Within r²SCAN, trigonal Zr8O2N [P-3m1] is found to have a quadrupole coupling size (N) of 0.447 MHz and a highest NQR line (N) of 0.335 MHz.
monoclinic KZnSbSe3 [P21/m] was studied in r²SCAN+rVV10, where its quadrupole coupling size (Zn) equals 2.59 MHz, its highest NQR line (Zn) equals 0.724 MHz, its field gradient Vzz (Sb) equals -13.6 ×10²¹ V/m², its field gradient's asymmetry (Sb) equals 0.11, its quadrupole coupling size (Sb) equals 179 MHz and its highest NQR line (Sb) equals 53.5 MHz.